Calculations on ordered Sn0.2Si0.3Ge0.5 (space group Imm2, orthorhombic) (-1.5% strain applied along the [010] axis) with LDA yield an average volume per atom of 22.8 Å³ per atom. With AM05, we obtain for Ba3Hf3Mg2Sb10 (space group Amm2, orthorhombic) a calculated band gap of 0.00 eV. With MACE-MPA-0 (machine-learned potential), we obtain for a 2D sheet of GaTe (under an in-plane biaxial strain of -1.2%) an energy relative to the unstrained structure of 2.368 meV per atom and a mean normal membrane stress (tension positive) of -0.873 N/m. Calculations on GeSi5N8 (space group I-4) (+1.6% biaxial strain in the (001) plane) with PBEsol yield a calculated direct gap Eg,dir of 3.673 eV.